According to r2SCAN meta-GGA, YNi2Ga in P63/mmc has an exothermicity of the N2 uptake reaction of 6.19 eV per molecule and a N2 uptake by weight in the first reaction step of 2.0 %. At the r2SCAN meta-GGA level, the (001) surface of Mg2HgZnS4 in I-42m shows a specific surface energy of 0.7 J m-2. At the r²SCAN+rVV10 level, KGe2N3 in Cmc2_1 shows an E_form of -0.3 eV per atom. At the r2SCAN meta-GGA level, Ti2TcHg in P4/mmm shows an exothermicity of the H2 uptake reaction of 1.36 eV per molecule and a H2 uptake by weight in the first reaction step of 0.26 %. At the derived from diffusion Monte Carlo on cohesion (with LDA's fixed nodes) and from the RPA on formation and cohesion (on r²SCAN's orbitals) level, hexagonal magnesium boron nitride shows an amount by which the random phase approximation underestimates the cohesive energy of 0.22 eV per atom. According to r2SCAN meta-GGA, the (111) surface of PrTiN2 in Pmmn has a work function φ of 2.8 eV. According to r2SCAN meta-GGA, the (11-2) surface of ordered Hf2.5Zr0.5C2 in C2/m has a work function φ of 3.5 eV. At the r²SCAN+rVV10 level, LiTb2RuO6 in P21/c shows an E_form of -2.8 eV per atom. According to HSE06 hybrid DFT, SbI3Br2Cl6 in P-1 has a calculated band gap of 2.1 eV. At the r²SCAN+U level, CaLaFeWO6 in P1 shows a mass density of 6.84 g/cc and a formation energy with respect to competing phases of 51 meV atom⁻¹. According to r²SCAN+rVV10, BaGa2Te4 in P4/nbm has a net spin moment of 0.0 μ_B/atom. According to r²SCAN+rVV10, IrIn5 in I4/mcm has an E_form of -0.2 eV per atom. According to r2SCAN meta-GGA, the (120) surface of Nb3GaSi in Cmmm has a work function φ of 4.3 eV. According to r2SCAN meta-GGA, ScHf4NbSi4 in Pm has a net spin moment of 0.0 μ_B/atom. According to r2SCAN meta-GGA, the (02-21) surface of Cu2Cr3TiS8 in R-3m has a specific surface energy of 0.8 J m-2. According to r²SCAN+U, LiNiSnO4 in Imma has an atomic volume of 11 Å³ per atom.